DFT results

Formula & Case & Functional & Remark & Core-level Hf 4f7/2 binding energy (from the vacuum level of the adsorbate-free surface, calibrated to one measured line) [eV] \\
\hline
hydroxylated (001) face of monoclinic-phase HfO$_2$ bearing 7.6 bridging OH groups per square nanometer & surface Hf atom (bonded to 6 O, and to O of the adsorbate; 1.1 Å below the adsorbate-free surface's top heavy atom) beside intact adsorbed HCOOH, surface coverage 0.95 nm⁻² & r2SCAN ΔSCF on r2SCAN+rVV10 geometries & its lab check passed, but had no case like this; its calibration, in a metal, may not carry over; at best metastable, as a reacted form is lower; less sure for a transition metal in a compound & 21.49 \\